Calculated properties

crystal & space group & method & average volume per atom [Å³/atom] \\
\hline
Ca2SnPCl3 & P4/mmm & DFT (PBEsol) & 26.1 \\
Ag2GaAlO4 & P-3m1 & DFT (PBE) & 11.9 \\
TiVCN & R3m & DFT (PBEsol) & 9.1 \\
Pb$_{2}$FeNbO$_{6}$ & P4/mmm & DFT (PBEsol) & 12.5 \\